Computed values

DFT (PBEsol) run on orthorhombic Ti6Cu4In3Pb3 in Amm2 finished: cell volume per atom = 17.5 A^3/atom
r2SCAN meta-GGA run on Zr3Te2Se in Cmcm finished: formation enthalpy = -1.09 eV/atom
HSE06+D3(BJ) run on ZrSn3S6Se2 in P3m1, Sb substituting for Se (next to 3 Zr), 1 in 6 (remark: doubtful: a missing or small moment may come from starting with too little spin, or none) finished: calculated E_gap (HOMO-LUMO) = 0.000 eV, total magnetic moment per cell = 0.000 μ_B, largest local magnetic moment (spin contribution) = 0.000 μ_B
MEAM (force field) run on CrCo in Pmma, (001) surface, 4.3 Å film finished: surface energy per unit area = 1.85 J/m^2
HSE06 hybrid DFT run on TiCoNiZn in F-43m, (110) surface, 10.2 Å film (remark: doubtful: it includes the strain energy of another functional's geometry) finished: surface energy per unit area = 2.00 J/m^2
HISS run on cubic ScFe4Ga in F-43m finished: DOS within ~0.4 eV of EF = 0.273 states/eV per atom, electron spin polarization in an energy window around EF = -13.07 %, largest local magnetic moment (spin contribution) = 3.035 μ_B
BEEF-vdW run on trigonal Fe2Co2PtNi (10-10) in P-3m1, 14.0 Å thick layer (remark: doubtful: it includes the strain energy of another functional's geometry) finished: surface energy per unit area = 2.07 J/m^2
r2SCAN+SOC run on triclinic InGa2As3 in P1, neutral Ga_i, 36-atom cell, μi = μi(pure element) (remark: doubtful: it includes the strain energy of another functional's geometry) finished: formation energy = 2.87 eV